At the LDA level, C20H10Cl8O4 (No. 2) (remark: doubtful) shows a CBM effective mass of 1.94 m_0.